Calculated properties

compound; space group; system; theory; remark; result
ZnGa4Al5; P2/m; (110) surface, 4.1 Å film; GGA-PBEsol; -; average DOS within approximately ±0.2 eV of the Fermi level 0.436 states/eV per atom
rhombohedral Ag4Al3; R-3m, rhombohedral; (11-20) face, 5.8 Å thick layer; r²SCAN; doubtful; average DOS within approximately ±0.2 eV of the Fermi level 0.279 states/eV per atom
rhombohedral Zr2ZnN; R-3m, rhombohedral; (11-20) face, 4.9 Å thick layer; vdW-DF-cx; -; average DOS within approximately ±0.2 eV of the Fermi level 0.647 states/eV per atom
Y5Bi4S; I4/m; -; HSE; -; average DOS within approximately ±0.2 eV of the Fermi level 0.209 states/eV per atom
Se; Pm-3m; (111) surface, 16.1 Å film; r²SCAN; doubtful; average DOS within approximately ±0.2 eV of the Fermi level 0.532 states/eV per atom
hexagonal Sc3Zr; P-6m2, hexagonal; (11-20) face, 6.5 Å thick layer; r²SCAN; -; average DOS within approximately ±0.2 eV of the Fermi level 1.654 states/eV per atom
TiTaNbRu3; P4mm; (110) surface, 8.6 Å film; HSE; doubtful; average DOS within approximately ±0.2 eV of the Fermi level 0.646 states/eV per atom
tetragonal CoNi4Si10; I4/m, tetragonal; (100) face, 8.5 Å thick layer; GGA-PBEsol; -; average DOS within approximately ±0.2 eV of the Fermi level 0.357 states/eV per atom
rhombohedral SrLa2P; R3m, rhombohedral; (11-20) face, 8.1 Å thick layer; HISS; -; average DOS within approximately ±0.2 eV of the Fermi level 1.054 states/eV per atom
hexagonal platinum ditelluride; P6_3mc, hexagonal; isolated sheet, thickness of 3 layers; SG4; -; average DOS within approximately ±0.2 eV of the Fermi level 0.282 states/eV per atom
tetragonal Au3InSb2; I4/mmm, tetragonal; (110) face, 8.4 Å thick layer; vdW-DF; doubtful; average DOS within approximately ±0.2 eV of the Fermi level 0.413 states/eV per atom
orthorhombic CrPd5Au6; Immm, orthorhombic; (001) face, 17.9 Å thick layer; r²SCAN; not the ground state; "average DOS within approximately ±0.2 eV of the Fermi level 0.591 states/eV per atom; spin polarisation in the vicinity of the Fermi level 30.40 %; highest spin moment of any atom 3.805 μ_B"
Ta2Pt4Ni3; C2/m; -; HISS; -; average DOS within approximately ±0.2 eV of the Fermi level 0.405 states/eV per atom
hexagonal MgV4AlC2; P-6m2, hexagonal; (11-20) face, 4.4 Å thick layer; HSE; -; average DOS within approximately ±0.2 eV of the Fermi level 0.426 states/eV per atom
MnAu8Cu2; -; (110)-cut slab, film thickness ~8 Å, plane indexed on the ordered lattice, Pd replacing the outermost Au atoms; GGA-PBEsol; -; average DOS within approximately ±0.2 eV of the Fermi level 0.305 states/eV per atom
Ag6Cu; R-3; (10-11) surface, 14.2 Å film; r²SCAN; -; average DOS within approximately ±0.2 eV of the Fermi level 0.291 states/eV per atom